DFT results

Crystal  Space group  System  Method  Remark  Result
wurtzite aluminum nitride  -  pair made of an Al vacancy and C replacing N, in its lowest form at each charge  DD-r2SCAN  the pair may not be bound; not checked against measurements  relaxation volume ΔV_rel of the -3 charge state, Fermi energy at the valence band edge 9.6 Å^3; relaxation volume for q = -3, EF at the CBM -11.5 Å^3; gradient of formation energy against tensile biaxial strain, (001) plane, charge -3, p-type limit (EF at VBM) -569 meV/%; lowest slope of formation energy vs. tensile strain among defect orientations, uniaxial stress along [100], charge -3, Fermi level at the valence band maximum -235 meV/%; formation energy change per unit tensile strain under [100] uniaxial stress, highest value over orientations, q = -3, EF at the valence band maximum -186 meV/%
MnP-type nickel monosilicide  Pnma  Be replacing Ni  DFT (r2SCAN)  not checked against measurements  relaxation volume 0.0 Å^3; rate of change of formation energy with (001) in-plane biaxial tensile strain -34 meV/%; dE_f/dε (uniaxial stress ∥ [100], tensile ε > 0) 19 meV/%